DFT results

We ran r2SCAN+rVV10 on Si-doped wurtzite Al0.75Sc0.25N with Si on 12.5% of cation sites and charge-compensating vacancies on 4.17% of cation sites (stress-free, one quasi-random Al28Sc12Si6N48 cell, lowest unconstrained path found for polarization reversal in 48 formula units) (remark: not checked against measurements) and found that its polarization switching barrier is 66.1 meV per formula unit. We ran DFT-r2SCAN on polar orthorhombic (Pca21) ZrO2 with Sr on 6.25% of the cation sites and compensating vacancies on 3.12% of the O sites, with the dopants filling adjacent cation planes in turn, normal to the polar phase's b axis (stress-free, Zr30Sr2O62 cell, lowest unconstrained path found for polarization reversal in 32 formula units) (remark: not checked against measurements) and found that its polarization switching barrier is 51.3 meV per formula unit. We ran DFT (LDA) on Pca2₁ ZrO2 with 6.25% Ge on the cation sites ((001) film at +1% biaxial strain, one quasi-random Zr30Ge2O64 cell, lowest unconstrained path found for polarization reversal in 32 formula units) (remark: not checked against measurements) and found that its polarization switching barrier is 8.2 meV per formula unit. We ran DFT (LDA) on wurtzite AlN with Lu on 8.33% of the cation sites ((0001) film at -2% biaxial strain, one quasi-random Al44Lu4N48 cell, uniform polarization reversal through the layered hexagonal structure) (remark: not checked against measurements) and found that its polarization switching barrier is 540.4 meV per formula unit, its energy difference between the reversed and initial states at fixed dopant positions is 0.2 meV per formula unit and its c-axis spontaneous polarization, half the polarization change on switching is 139.9 μC/cm². When polar orthorhombic (Pca2_1) HfO2, Mo on 12.5% of cation sites, compensating cation vacancies on 6.25% of cation sites (stress-free, one quasi-random Hf26Mo4O64 cell, uniform polarization reversal through the tetragonal structure) is calculated with DFT (LDA) (remark: not checked against measurements; the tetragonal structure is distorted), the polarization switching barrier is 71.6 meV per formula unit, the energy difference between the reversed and initial states at fixed dopant positions is 36.2 meV per formula unit and the c-axis spontaneous polarization, half the polarization change on switching is 46.5 μC/cm². We ran r2SCAN+rVV10 on Ge-doped, O-deficient polar orthorhombic Pca2_1 ZrO2 with Ge on 6.25% of cation sites and uncompensated vacancies on 1.56% of O sites (stress-free, one quasi-random Zr30Ge2O63 cell, uniform polarization reversal with oxygen crossing the cation planes, through Pbcm) (remark: not checked against measurements) and found that its polarization switching barrier is 131.0 meV per formula unit, its energy difference between the reversed and initial states at fixed dopant positions is 4.5 meV per formula unit and its c-axis spontaneous polarization, half the polarization change on switching is 72.4 μC/cm². We ran DFT (LDA) on polar orthorhombic (Pca21) HfO2 with Ba on 3.12% of the cation sites and compensating vacancies on 1.56% of the O sites ((001) film at -1% biaxial strain, one quasi-random Hf31BaO63 cell, lowest unconstrained path found for polarization reversal in 32 formula units) (remark: not checked against measurements; the path passes a structure below both polar states) and found that its polarization switching barrier is 33.8 meV per formula unit. We ran DFT (LDA) on polar orthorhombic (Pca21) ZrO2 with Y on 6.25% of the cation sites and F on 3.12% of the anion sites (stress-free, one quasi-random Zr30Y2O62F2 cell, uniform polarization reversal with oxygen crossing the cation planes, through Pbcm) (remark: not checked against measurements) and found that its polarization switching barrier is 129.8 meV per formula unit, its energy difference between the reversed and initial states at fixed dopant positions is 0.0 meV per formula unit and its c-axis spontaneous polarization, half the polarization change on switching is 64.4 μC/cm². We ran DFT (LDA) on polar orthorhombic (Pca21) HfO2 with Y on 6.25% of the cation sites, Ti on 3.12% of the cation sites and compensating vacancies on 1.56% of the O sites (stress-free, one quasi-random Hf29Y2TiO63 cell, lowest unconstrained path found for polarization reversal in 32 formula units) (remark: not checked against measurements) and found that its polarization switching barrier is 27.5 meV per formula unit. When Ga-substituted wurtzite AlN (83.3% cation-site substitution) (stress-free, one quasi-random Ga40Al8N48 cell, uniform polarization reversal through the layered hexagonal structure) is calculated with HSE06 on r2SCAN+rVV10 geometries (remark: not checked against measurements), the polarization switching barrier is 462.9 meV per formula unit. When boron- and yttrium-codoped wurtzite AlN, with 12.5% and 12.5% of cation sites occupied, respectively (stress-free, one quasi-random Al36B6Y6N48 cell, uniform polarization reversal through the layered hexagonal structure) is calculated with r2SCAN+rVV10 (remark: not checked against measurements), the polarization switching barrier is 277.4 meV per formula unit and the energy difference between the reversed and initial states at fixed dopant positions is -18.1 meV per formula unit. When polar Pca2₁ Hf0.5Zr0.5O2 containing Sc on 6.25% of cation sites together with compensating O-site vacancies on 1.56% of O sites ((111) film at -2% biaxial strain, one quasi-random Hf15Zr15Sc2O63 cell, lowest unconstrained path found for polarization reversal in 32 formula units) is calculated with DFT-PBEsol (remark: not checked against measurements), the polarization switching barrier is 25.9 meV per formula unit. When wurtzite AlN with Mg on 25% of the cation sites and Ta on 12.5% of the cation sites ((0001) film at +2% biaxial strain, one quasi-random Al30Mg12Ta6N48 cell, uniform polarization reversal through the layered hexagonal structure) is calculated with DFT (LDA) (remark: not checked against measurements), the polarization switching barrier is 68.7 meV per formula unit, the energy difference between the reversed and initial states at fixed dopant positions is -1.1 meV per formula unit and the c-axis spontaneous polarization, half the polarization change on switching is 107.6 μC/cm². When wurtzite GaN with Ca on 25% of the cation sites and Zr on 25% of the cation sites (stress-free, one quasi-random Ga24Ca12Zr12N48 cell, uniform polarization reversal through the layered hexagonal structure) is calculated with DFT-PBEsol (remark: not checked against measurements), the polarization switching barrier is 109.1 meV per formula unit, the energy difference between the reversed and initial states at fixed dopant positions is -4.5 meV per formula unit and the c-axis spontaneous polarization, half the polarization change on switching is 96.1 μC/cm². We ran DFT-r2SCAN on polar Pca2₁ ZrO2 containing Ca on 3.12% of cation sites together with compensating O-site vacancies on 1.56% of O sites ((001) film at 0% biaxial strain, one quasi-random Zr31CaO63 cell, uniform polarization reversal through the tetragonal structure) (remark: not checked against measurements) and found that its polarization switching barrier is 32.0 meV per formula unit, its energy difference between the reversed and initial states at fixed dopant positions is 13.4 meV per formula unit and its c-axis spontaneous polarization, half the polarization change on switching is 46.8 μC/cm². When Pca2₁ Hf0.5Zr0.5O2 with 18.8% Ti on the cation sites (stress-free, one quasi-random Hf13Zr13Ti6O64 cell, uniform polarization reversal with oxygen crossing the cation planes, through Pbcm) is calculated with r2SCAN+rVV10 (remark: not checked against measurements), the polarization switching barrier is 105.6 meV per formula unit, the energy difference between the reversed and initial states at fixed dopant positions is -1.1 meV per formula unit and the c-axis spontaneous polarization, half the polarization change on switching is 71.5 μC/cm². We ran DFT-PBEsol on Y–Si co-doped polar o-phase ZrO2 (Pca2_1) with Y on 12.5% and Si on 6.25% of cation sites, compensated by vacancies on 3.12% of O sites (stress-free, one quasi-random Zr26Y4Si2O62 cell, lowest unconstrained path found for polarization reversal in 32 formula units) (remark: not checked against measurements) and found that its polarization switching barrier is 68.5 meV per formula unit. We ran DFT-r2SCAN on Lu,Ta-codoped polar orthorhombic Hf0.5Zr0.5O2 (Pca2₁) with 3.12% Lu and 3.12% Ta on the cation sites (stress-free, one quasi-random Hf15Zr15LuTaO64 cell, lowest unconstrained path found for polarization reversal in 32 formula units) (remark: not checked against measurements) and found that its polarization switching barrier is 54.6 meV per formula unit. We ran HSE06 on r2SCAN+rVV10 geometries on magnesium- and silicon-codoped wurtzite GaN, with 4.17% and 4.17% of cation sites occupied, respectively (stress-free, one quasi-random Ga44Mg2Si2N48 cell, lowest unconstrained path found for polarization reversal in 48 formula units) (remark: not checked against measurements) and found that its polarization switching barrier is 109.9 meV per formula unit. When wurtzite AlN with Mg on 12.5% of the cation sites and Hf on 12.5% of the cation sites (stress-free, one quasi-random Al36Mg6Hf6N48 cell, lowest unconstrained path found for polarization reversal in 48 formula units) is calculated with DFT-PBEsol (remark: not checked against measurements), the polarization switching barrier is 63.1 meV per formula unit. We ran DFT (LDA) on polar Pca2₁ Hf0.5Zr0.5O2 containing Ga on 12.5% of cation sites together with compensating O-site vacancies on 3.12% of O sites (stress-free, one quasi-random Hf14Zr14Ga4O62 cell, lowest unconstrained path found for polarization reversal in 32 formula units) (remark: not checked against measurements) and found that its polarization switching barrier is 57.6 meV per formula unit. We ran HSE06 on r2SCAN+rVV10 geometries on polar Pca2₁ Hf0.5Zr0.5O2 containing La on 6.25% of cation sites together with compensating O-site vacancies on 1.56% of O sites ((001) film at -3% biaxial strain, one quasi-random Hf15Zr15La2O63 cell, uniform polarization reversal through the tetragonal structure) (remark: not checked against measurements; the tetragonal structure is distorted) and found that its polarization switching barrier is 57.2 meV per formula unit. When wurtzite Al0.67Sc0.33N with substitutional Zn on 6.25% of cations, charge-compensated by N vacancies on 2.08% of the N sublattice (stress-free, one quasi-random Al29Sc16Zn3N47 cell, uniform polarization reversal through the layered hexagonal structure) is calculated with DFT-PBEsol (remark: not checked against measurements), the polarization switching barrier is 63.1 meV per formula unit and the energy difference between the reversed and initial states at fixed dopant positions is 21.8 meV per formula unit. We ran DFT (LDA) on polar orthorhombic (Pca21) Hf0.5Zr0.5O2 with Yb on 12.5% of the cation sites and compensating vacancies on 3.12% of the O sites (stress-free, one quasi-random Hf14Zr14Yb4O62 cell, uniform polarization reversal with oxygen crossing the cation planes, through Pbcm) (remark: not checked against measurements) and found that its polarization switching barrier is 166.8 meV per formula unit, its energy difference between the reversed and initial states at fixed dopant positions is 16.4 meV per formula unit and its c-axis spontaneous polarization, half the polarization change on switching is 75.4 μC/cm².